formula & space group & method & work function [eV] \\
\hline
NbAgZn(001) slab & Cmme, no. 67 & r2SCAN meta-GGA & 4.02 \\